Within B3LYP-D4/C-PCM with no outer waters, [Ti(C<sub>6</sub>H<sub>6</sub>O<sub>7</sub>)(OH)(H<sub>2</sub>O)<sub>2</sub>]⁺ dissolved in water (distorted octahedral, singlet, ligand bound by 1 alcohol O and 2 carboxyl O, protonated at carboxyl O ×2; ligand, in any protonation state: citrate) is found to have a d(Ti–O, ligand alcohol) of 1.813 Å, a shortest Ti–O(carboxyl) bond length of 1.963 Å, a maximum bond length d(Ti–O) to the ligand's carboxyl oxygen of 2.186 Å, a Ti–OH bond length of 1.785 Å, a distance from Ti to the nearest coordinated water oxygen of 2.078 Å and a longest Ti–OH2 bond length of 2.113 Å.
Within r2SCAN+rVV10, the Al(111)/w-AlN(0001)/Al(111) capacitor in short circuit (8 cation planes thick, fcc Al strained to fit the film, abrupt single-domain model, polarized from bottom to top, with one N vacancy in the outermost layer at the bottom interface, one per 58 Å², neutral cell) (remark: not checked against measurements; an electrode reconstructed) is found to have a vacancy creation energy referred to N<sub>2</sub> at 0 K, with no correction of 4.23 eV, an excess Bader electron count due to the defect, summed over the bottom electrode's own atoms of 0.69 and a defect-induced change in total Bader electron population of the top electrode's host atoms of 0.00.
The etch step NF3(g) → F (on 1 Ga) + NF2 (on 1 Sb) (NF3 breaking its N-F bond) on clean GaSb(110) surface (computational cell spanning 1.58 nm² in the surface plane) was studied in r2SCAN+rVV10, where its zero-point energy term ΔZPE in the reaction barrier from the adsorbed state equals -0.03 eV, its vibrational zero-point correction to the saddle-point energy relative to the infinitely separated reactants equals -0.02 eV, its change in zero-point energy upon adsorption, before reaction equals 0.01 eV and its zero-point energy difference, product minus isolated reactants equals -0.02 eV.
Within r2SCAN+rVV10//rev-vdW-DF2, NH2 adsorbed on Rh(111) precovered with 1.9 (MeCp) per nm² (1.57 nm² cell) (remark: the same calculation in rev-vdW-DF2 missed its lab check on clean surfaces; the slab's lower magnetic state isn't used) is found to have a reaction energy of formation from gaseous NH<sub>3</sub> and gaseous H<sub>2</sub> of -0.37 eV.